DFT results

| Formula | Space group | Case | Method | Remark | Result |
|---|---|---|---|---|---|
| monoclinic Al₃GaIn₂N₆ | #6 | point defect Si_N (site 2 of 6), x_Si = 16.7% | revPBE0 | - | calculated energy separation between the highest filled and lowest empty states 0.000 eV |
| ScLuS₂Br₂ | - | point defect I_Br (next to 2 Lu) in a sheet, 1 out of 12 | N12-SX | doubtful | ionization energy 7.27 eV |
| D019 MoCo3 | P63/mmc | (0001) surface, 8.1 Å film | WC | doubtful: it includes the strain energy of another functional's geometry | γ_surf 2.99 J/m2 |
| Sc2CS | R-3m | - | GGA-PBEsol | - | electronic density of states near the Fermi level (within about 0.4 eV) 0.102 states/eV per atom |
| rhombohedral Ga₂NAs | #160 | - | WC | doubtful | electronic density of states near the Fermi level (within about 0.4 eV) 0.121 states/eV per atom |
| CaRuCoAs2 | I-4m2 | - | MACE-MPA-0 (machine-learned potential) | - | cell volume per atom 17.7 Å^3/atom |
| orthorhombic Al₂Pd | #62 | point defect Cd_Al (10-fold site), 1 out of 16 | PET-OMat-S (machine-learned potential) | - | substitutional energy 0.63 eV |
| α-germanium selenide | #62 | point defect Br_Se, 1 out of 16 | rMS-RPBEl | doubtful: it includes the strain energy of another functional's geometry | substitutional energy 0.74 eV |
| RbMnCl2Br | I4/mcm | neutral Mn vacancy, 40-atom cell, from the pure elements | MACE-MPA-0 (machine-learned potential) | - | energy of formation 0.87 eV |
| geikielite (MgTiO3) | R-3 | Br substituting for O, 1 in 24 | r²SCAN | doubtful: the cell isn't fully relaxed | total magnetization of the cell 1 μ_B; max. atomic spin moment m_s 0.347 μ_B |
| Ca4AuSnN2 | Amm2 | (010) surface, 8.7 Å film | r²SCAN | - | electronic density of states near the Fermi level (within about 0.2 eV) 0.454 states/eV per atom |
| trigonal HgAsP (11-20) | #156 | 5.2 Å thick film | HSE | doubtful: this k-mesh is coarse for a metal | CBM depth below vacuum 3.64 eV |